Q: What does ωB97X-D3(BJ) give for the transition state of the gas-phase protolysis Nb(N(CH3)2)5 + CH3CH(CH3)OH → Nb(CH3CH(CH3)O)(N(CH3)2)4 + HN(CH3)2 (singlet path)?
A: The imag. freq. (abs. value) is 526 cm^-1 and the Σq_Hirshfeld (atoms of reactant 1) is -0.01 e.

Task: estimate the ωB97M-V/SMD//B3LYP-D4 result for the aqueous Y(OH)₂(H₂O)-OY(OH)₂(H₂O) + F⁻ reaction (Y–O cleavage, Y₂O₃ cluster model) (3 further explicit waters, etchant at 1 mol/L, a path on which the metal first binds the new group) (remark: this method missed its lab check; the change with temperature is unreliable; rough, as its top isn't a saddle; the metal has fewer neighbors than in many solids, so may react far more easily than its film; the metal may hold too few waters; ωB97M-V's barriers on metals are below measured ones; forms with a further bridge, which can be much lower, were left out).
Answer: free energy of activation ΔG_act (80 °C, max. rise from reactants or any prior minimum) 28.0 kJ/mol and log10 of the Eyring rate constant per bond (s⁻¹) at 80 °C and 1 M etchant 8.7

Q: What does r2SCAN ΔSCF on r2SCAN+rVV10 geometries give for a C atom (in a molecule with no bond to the surface; bonded to 3 H and C) of intact adsorbed Pt(MeCp)Me3 on surface-hydroxylated (0001) α-Al₂O₃ (areal density of bridging OH = 15.3 nm⁻²) (coverage 0.73 per nm²) (remark: not checked against measurements)?
A: The core-level C 1s binding-energy shift (relative to C bonded to 3 H and C in gaseous Pt(MeCp)Me3) is -1.00 eV, the initial-state part of the C 1s shift (relative to C bonded to 3 H and C in gaseous Pt(MeCp)Me3) is -0.17 eV and the final-state (screening) part of the C 1s shift (relative to C bonded to 3 H and C in gaseous Pt(MeCp)Me3) is -0.83 eV.

Q: What does PBE0-D3(BJ)//ωB97X-D3(BJ) give for the gas-phase reaction Ru(C2H5)Cp(CO)2 + SiF(OH)(OSiH3)2 → Ru(OSiF(OSiH3)2)Cp(CO)2 + C2H6 (second reactant: a molecular model of a silanol beside a fluoride; surface modeled: silica) (remark: not checked against measurements)?
A: The enthalpy of reaction at 298 K is -22.8 kJ/mol.

Q: What does GGA-PBEsol give for the band of the bend of OH bonded to Si (mixed with the Si-O stretch of OH bonded to Si; motion of the slab's own bonds; 2 modes per cell) at the reacting site before the step Mo(CO)6 → Mo(CO)5* + CO on α-cristobalite SiO₂(101) surface with 4.9 single silanol groups per nm² (1.6 nm² cell) (remark: not checked against measurements; rough, from few k-points)?
A: The IR intensity per cell summed over both in-plane directions is 220 km/mol.

Q: What does r2SCAN+rVV10 give for the etch step (*Ge)2GeBr2 + Br2(g) → (*Ge)GeBr3 + *GeBr (Br2 breaking the Ge-Ge back bond; once the site has reacted with 1 HBr) on H-terminated Ge(100)-(2×1) (one H per dimer atom) (1.28 nm² cell)?
A: The change in supercell dipole along the outward surface normal, from the pre-reaction surface to the post-reaction surface free of gaseous products is -0.34 e Å.

Task: estimate the PBEsol + Landauer transport result for the Σ9(221)[11̄0] STGB in CsCl-type NiAl with Mg substituted for Ni (1.35 solute atoms per nm²) (remark: the same calculation in r2SCAN missed its lab check on pure metals' clean boundaries; a lower structure may exist; may not be converged).
Answer: solute-induced increase in specific grain boundary resistance -0.040 fΩ m², RA 1.02 fΩ m², 1 − T̄ (T̄ = mean electron transmission probability) 52.0 % and Landauer conductance per unit cross-sectional area 0.5108 ×10¹⁵ S/m²

Q: What does HSE06 ΔSCF on r2SCAN+rVV10 geometries give for an Al atom (in AlClHO; bonded to O and Cl, and to 2 O of the surface) of the adsorbed product of the step O-AlMeCl* + H2O → O-AlCl(OH)* + CH4 (earlier: AlMe2Cl monomer binds at O-H and loses Me as CH4) on hydroxylated (1̄11) surface of monoclinic HfO₂ with 2.3 terminal and 2.3 bridging OH groups per nm² (coverage 0.76 per nm²) (remark: its lab check passed, but had no case like this; its calibration, in a metal, may not carry over; the product may have lower forms)?
A: The Al 2p3/2 core-level binding energy (CLBE, from the surface's pre-adsorption vacuum level, aligned to one measured peak) is 79.57 eV.